Calculated properties

Co1 W7 (space group Im-3m) by PBE → crystal density 17.91 g cm⁻³, average nearest-neighbor distance 2.726 Å, cell length a 6.296 Å, mean W-site bond distance (CN = 8) 2.726 Å
Al3 Ga3 N5 P1 (space group Cm) by WC (remark: doubtful: it includes the strain energy of another functional's geometry) → formation energy from the elements -0.74 eV/atom
PbO, sheet, +1.5% biaxial strain in its plane by PW91 → theoretical E$_{gap}$ 2.74 eV
zinc-blende gallium nitride, +2% biaxial strain in the (001) plane by r2SCAN → ε$_{s}$ 10.3 [experiment: unstrained GaN (zincblende, F-43m): static permittivity = 9.3]
Al4 Co1 Pt1 Rh2 (space group P4/mmm) by r2SCAN → crystal density 8.989 g cm⁻³, average nearest-neighbor distance 2.544 Å, cell length a 2.985 Å, unit cell dimension c 11.77 Å, mean Rh-site bond distance (CN = 14) 2.750 Å
Hf1 Si2 Zr1 (space group P2$_{1}$/c) by PBEsol → cell length a 6.452 Å, b-axis length 6.882 Å, unit cell dimension c 6.453 Å, crystal density 7.969 g cm⁻³, average nearest-neighbor distance 2.576 Å, conventional-cell β 108.6 degrees
Cs$_{2}$NaYCl$_{6}$ (cesium sodium yttrium chloride) (space group Fm-3m) by GW (G0W0@PBE) → theoretical E$_{gap}$ 8.00 eV
In1 O3 Sc1 (space group R32) by MACE-MPA-0 (machine-learned potential) (remark: without LO-TO splitting) → highest-frequency Γ mode without LO–TO splitting 590 cm-1
Mg3HgS3Se (space group Pm) by PET-OMat-S+D3(BJ) (machine-learned potential) (remark: without LO-TO splitting) → highest-frequency Γ mode without LO–TO splitting 355 cm-1
C6 Nb1 Ta5 (space group Pmmm), +1.5% biaxial strain in the (001) plane by PBE → maximum first-shell bond length around carbon 2.275 Å, ε$_{⊥}$ (normal to the (001) plane) -0.826 %
Hf1 O7 Ru1 Sr3 (space group I4mm) by PBE → theoretical E$_{gap}$ 0.00 eV
TiMo2SnS8 (space group C2/m) by MACE-MPA-0 (machine-learned potential) → bulk elastic modulus 45 GPa